{"compound": "Pb3S2Te", "space_group": "I4/mmm", "system": "-1% uniaxial strain along [001]", "method": "r²SCAN+rVV10", "E_strained − E_unstrained [meV per atom]": 1.244, "axial stress under uniaxial loading (tensile positive) [GPa]": -1.403}
{"compound": "α-tin monoxide", "system": "(001)-plane biaxial strain: -1.2%", "method": "optB88-vdW", "E_strained − E_unstrained [meV per atom]": 2.625, "average in-plane stress (tensile positive) [GPa]": -1.842}
{"compound": "ruthenium", "system": "(101̄0)-plane biaxial strain: +3%", "method": "PET-OMAD-S (machine-learned potential)", "E_strained − E_unstrained [meV per atom]": 46.25, "average in-plane stress (tensile positive) [GPa]": 17.38}
{"compound": "trigonal tellurium", "space_group": "P3₁21", "system": "(0001)-plane biaxial strain: +1%", "method": "PET-OMat-S (machine-learned potential)", "E_strained − E_unstrained [meV per atom]": 0.490, "average in-plane stress (tensile positive) [GPa]": 0.177}
{"compound": "rubidium scandium oxide (RbScO₂)", "space_group": "P6₃/mmc", "system": "(0001)-plane biaxial strain: -4.5%", "method": "PET-MAD-S 1.6 (machine-learned potential)", "E_strained − E_unstrained [meV per atom]": 55.19, "average in-plane stress (tensile positive) [GPa]": -14.58}
{"compound": "MgCdSTe", "space_group": "R3m", "system": "(112̄0)-plane biaxial strain: +0.5%", "method": "CHGNet 0.3.0 (machine-learned potential)", "E_strained − E_unstrained [meV per atom]": 0.222, "average in-plane stress (tensile positive) [GPa]": 0.227}
{"compound": "magnesium zinc oxide (MgZnO₂)", "space_group": "Cm", "system": "ε_[100] = +2%, uniaxial", "method": "PET-OMat-S (machine-learned potential)", "E_strained − E_unstrained [meV per atom]": 1.911, "axial stress under uniaxial loading (tensile positive) [GPa]": 2.508}
{"compound": "Pd-Ni-Au-Sn compound PdNiAu₂Sn₄", "space_group": "P3̄m1", "system": "(0001)-plane biaxial strain: +1.2%", "method": "MACE-MPA-0 (machine-learned potential)", "E_strained − E_unstrained [meV per atom]": 2.764, "average in-plane stress (tensile positive) [GPa]": 1.717}
{"compound": "W-Mo compound WMo₂", "space_group": "P3̄m1", "system": "(0001)-plane biaxial strain: -1%", "method": "LDA", "remark": "doubtful", "E_strained − E_unstrained [meV per atom]": 4.348}
{"compound": "cesium hexaiodostannate", "space_group": "Fm3̄m", "system": "ε_[111] = -1.5%, uniaxial", "method": "PET-OMat-S (machine-learned potential)", "E_strained − E_unstrained [meV per atom]": 0.370, "axial stress under uniaxial loading (tensile positive) [GPa]": -0.174}
{"compound": "Ge₇C", "space_group": "C2/m", "system": "(001)-plane biaxial strain: +2.25%", "method": "PBEsol", "remark": "doubtful", "E_strained − E_unstrained [meV per atom]": 10.03}
{"compound": "yttrium scandium indium nitride (YSc₃In₂N₆)", "space_group": "Cm", "system": "ε_[100] = -2.25%, uniaxial", "method": "MACE-MPA-0 (machine-learned potential)", "E_strained − E_unstrained [meV per atom]": 4.494, "axial stress under uniaxial loading (tensile positive) [GPa]": -5.342}
{"compound": "GeBiSbTe₄", "system": "2D form, uniaxially strained by +3% along a shortest lattice vector, transverse dimensions unchanged", "method": "SevenNet-l3i5 (machine-learned potential)", "E_strained − E_unstrained [meV per atom]": 3.663, "σ_2D (uniaxial, tensile positive) [N/m]": 1.668}
{"compound": "hafnium zirconium titanium oxide (HfZrTi₂O₈)", "space_group": "I4̄", "system": "(001)-plane biaxial strain: +1%", "method": "MACE-MPA-0 (machine-learned potential)", "E_strained − E_unstrained [meV per atom]": 2.902, "average in-plane stress (tensile positive) [GPa]": 4.137}
{"compound": "Al3GaN4", "space_group": "Pm-3m", "system": "+1.5% biaxial strain in the (001) plane", "method": "PBE", "E_strained − E_unstrained [meV per atom]": 4.814, "average in-plane stress (tensile positive) [GPa]": 5.731}
{"compound": "Au-Cu compound Au₇Cu₃", "space_group": "C2", "system": "(100)-plane biaxial strain: +1.5%", "method": "SevenNet-l3i5 (machine-learned potential)", "E_strained − E_unstrained [meV per atom]": 2.859, "average in-plane stress (tensile positive) [GPa]": 1.833}